Computed values

* tetragonal LaPd2Si2 [I4/mmm]: r2SCAN meta-GGA heat of formation -1.0 eV/atom
* monoclinic AcRuSn2 [P2_1/m]: r2SCAN meta-GGA heat of formation -0.5 eV/atom
* rhombohedral Ti3As2S6 [R-3m]: r2SCAN+rVV10 heat of formation -1.2 eV/atom
* tetragonal TmNi2Ge2 [I4/mmm]: r2SCAN meta-GGA heat of formation -0.7 eV/atom
* Be4TeSe3 [R3m]: vdW-DF-cx heat of formation -0.7 eV/atom
* Ba2Ac2CuGa3 [Pmm2]: r2SCAN meta-GGA heat of formation -0.4 eV/atom
* Li4B3N3Te2 [P321]: HSE06+D3 heat of formation -1.2 eV/atom
* Na2RuZnH6 [Fm-3m]: r2SCAN meta-GGA heat of formation -0.2 eV/atom